free-standing cubic (P-43m) ZrO2(111) slab with 5 cation layers, 2 H2O(ads) per side per cell, cell area 45 Å² by r²SCAN+rVV10 (remark: not checked against measurements; the film left that phase as it relaxed, and what it became depends on the search; sensitive to the arrangement of H) => ⟨dM–O⟩ for μ_3-O at the higher-E_vac surface 2.14 Å, average Bader charge of 3-fold cation-coordinated oxygen at the higher-vacuum-level surface -1.32 e, ⟨dM–O⟩ for μ_4-O at the higher-E_vac surface 2.26 Å, average Bader charge of 4-fold cation-coordinated oxygen at the higher-vacuum-level surface -1.35 e, average cation–OH bond length for OH coordinated to 1 cation on the higher-vacuum-level face 2.01 Å, mean QTAIM charge of OH bonded to 1 cation at the surface with the higher vacuum energy level -0.65 e